First-principles data

Calculations on the reaction H2O(g) → OH* + H* (dissociative adsorption) at the two atoms of one dimer (bare As and bare As) on clean GaAs(001)-c(4×4)β (the dimer is the middle one of its block, 1.28 nm² cell) with r²SCAN+rVV10 yield a O-As distance at the transition state (a bond that the reaction forms) of 2.19 Å, a H-As distance at the transition state (a bond that the reaction forms) of 1.59 Å, a O-H distance at the transition state (a bond that the reaction breaks) of 1.63 Å and a lower bound on the transition state's imaginary frequency of 944 cm-1.